dysprosium sesquioxide (Ia-3, No. 206), boron in an interstitial position (B_{i}); DFT (r2SCAN) (remark: the spin is unsure; a lower state may be missing; this charge state isn't settled; 4f moments left out); μ_B in the PAW sphere at defect charge state q = -2 0.21 μB